r2SCAN+rVV10 gives the reaction TiCl2* → TiCl* + Cl* (further dissociation; following TiCl4 → TiCl3* + Cl* and then TiCl3* → TiCl2* + Cl*; the grafted Ti is bonded to four Co of the surface) on bare Co(0001) (0.84 nm² cell) (remark: not checked against measurements) an energy of reaction of 0.62 eV.
hybrid DFT (HSE06) predicts that an adatom of Pt on free-standing monolayer 1T-HfSe2 (remark: such values missed their lab check) has a charge-state transition level (−/0) referenced to the VBM of 1.37 eV, a charge-state transition level (−/0) under the CBM of -0.01 eV and a (0/-1) charge transition level relative to the vacuum level of -4.77 eV.
harmonic transition-state theory on optB88-vdW//rev-vdW-DF2 predicts that the reaction O2* → 2 O* on Si-terminated Mo3Si(110) precovered with 17.0 O per nm² (1.35 nm² cell) (remark: the same calculation in rev-vdW-DF2 missed its lab check on clean surfaces' barriers; the surface itself rearranges; the layer rearranges into a lower form than its reference; an adsorbed state may be short-lived; it may split as it lands; the layer has a lower arrangement that the search missed; counts from the reactant's rearranged layer; the search may have missed a lower arrangement of the layer; may include a further rebuilding of the surface) has a base-10 logarithm of the forward reaction rate constant in s⁻¹ at 200 °C of 8.1, a base-10 logarithm of the forward reaction rate constant in s⁻¹ at 300 °C of 9.0 and a base-10 logarithm of the forward reaction rate constant in s⁻¹ at 400 °C of 9.6.
PBEsol ΔSCF on r2SCAN+rVV10 geometries gives a Cl atom (bonded to Hf; one of 2 alike) of intact adsorbed HfCl4 on (100)-oriented Si0.5Ge0.5 with a bare surface (tilted dimers, p(2×2) superstructure) (adsorbed at an areal density of 0.82/nm²) (remark: its lab check passed, but had no case like this; one random arrangement of the alloy; less sure, as electrons probably drifted into a level that the hole pulls down) a Cl 2p3/2 BE (vs. E_vac of the adsorbate-free surface, one-point calibration to experiment) of 203.73 eV.
DFT (PBEsol) gives the step edge parallel to [1-12] between (110) terraces of Rh in Fm-3m (non-reconstructed (5 3 -1) vicinal slab, 1 ML step height, 4.4 Å terrace width) (remark: the same calculation in r2SCAN+rVV10 missed its lab check) a step energy per repeat unit along the edge of 324 meV and a formation energy per unit length of step edge of 70.0 meV/Å.
r2SCAN+rVV10//rev-vdW-DF2 predicts that CHCCH(CH)O adsorbed on the Ir(100) surface (remark: the same calculation in rev-vdW-DF2 missed its lab check) has a formation energy relative to CH4(g), H2O(g) and H2(g) of 4.21 eV.
r2SCAN + T-matrix gives strontium on the zinc site in wurtzite ZnO in P63mc (uncharged) (remark: not checked against measurements) a lowest resonance frequency of phonon scattering from scattering phase shifts, sharp and broad resonances alike of 1.8 THz.
RPBE//rev-vdW-DF2 gives the reaction Si2H6* → 2 SiH3* on Si-terminated IrSi(011) (axes b < a < c) precovered with 7.6 Si per nm² (1.57 nm² cell) (remark: not checked against measurements) a reaction energy with each species adsorbed separately of -1.06 eV.